Calculated properties

| compound | space group | functional | result |
|---|---|---|---|
| 6H-SrIrO$_3$ | No. 15 | DFT-r2SCAN | average Bader volume of Sr 15.7 Å3; average Bader volume of Ir 12.3 Å3; average Bader volume of O 11.8 Å3 |
| Ba2PdInO6 | Fm-3m | DFT-r2SCAN | average Bader volume of Ba 21.7 Å3; average Bader volume of Pd 10.2 Å3; average Bader volume of In 10.7 Å3; average Bader volume of O 12.5 Å3 |
| KTiIO$_6$ | No. 149 | DFT-r2SCAN | average Bader volume of K 20.7 Å3; average Bader volume of Ti 7.0 Å3; average Bader volume of I 8.6 Å3; average Bader volume of O 16.2 Å3 |
| KSrAsCl$_6$ | No. 149 | r2SCAN+rVV10 | average Bader volume of K 21.9 Å3; average Bader volume of Sr 19.0 Å3; average Bader volume of As 14.0 Å3; average Bader volume of Cl 35.2 Å3 |